First-principles data

formula & space group & case & method & surface energy [J/m²] \\
\hline
MgReN2(11-20) surface & P63/mmc & film 7.2 angstroms in thickness & DFT (PBEsol) & 1.3 \\